| formula | symmetry | system | method | remark | result | expt. |
|---|---|---|---|---|---|---|
| WTi2V2C5 | R3m | +0.8% biaxial strain in the (0001) plane | GFN1-xTB (tight binding) | - | E_strain 1.984 meV/atom; direction-averaged in-plane stress σip (positive for tension) 3.905 GPa | - |
| YBaCuRuO5 | P4mm | - | DFT-PBEsol | - | mass density 6.895 g/cc; mean nearest-neighbour distance 2.092 Å; unit-cell parameter a 3.901 Å; lattice parameter c 7.452 Å; average nearest-neighbor distance at the 5-coordinate Ru site 1.963 Å | - |
| MoTe2 | - | two-dimensional structure | DFT-HSE06 | - | electron affinity 3.5 eV | - |
| YScInN3 | P3m1, No. 156 | - | PET-MAD-S 1.6 (machine-learned potential) | without LO-TO splitting | ω_max(Γ) 612 cm⁻¹ | - |
| rock-salt VC | - | - | PET-MAD-S 1.6 (machine-learned potential) | - | polycrystalline longitudinal elastic wave velocity vl 9.032 km s⁻¹; vt (polycrystal) 5.437 km s⁻¹; elastic-constant Debye temperature TD 863.9 K | - |
| Al2PAs | R3m | - | MACE-MPA-0+D3(BJ) (machine-learned potential) | - | frequency of the lowest Γ-point optical mode (negative values denote imaginary frequencies) 91.26 cm⁻¹ | - |
| Ba2TiTaO6 | P4/mmm, No. 123 | -2% biaxial strain in the (001) plane | DFT-PBE | - | DOS near EF (about ±0.2 eV) 0.226 states/eV per atom; E_strain 12.72 meV/atom; direction-averaged in-plane stress σip (positive for tension) -7.807 GPa | - |
| pyrite-type RuS2 | Pa-3, No. 205 | -1.5% uniaxial strain along [111] | DFT-PBE | - | calculated bandgap 0.6 eV | unstrained RuS2 (Pa-3): band gap 1.38 eV |